DFT results

CaMg2Sb2 (P-3m1), at 1 GPa / GLLB-SC / electron band mass: 0.32 m_e
NaInO2 (R-3m) / DFT-PBE / electron band mass: 0.23 m_e
Al2PSb (P-4m2), +1.5% uniaxial strain along [001] / LAK / electron band mass: 0.29 m_e
Ba3MgS4 (Pm-3m) / DFT-PBEsol / electron band mass: 0.18 m_e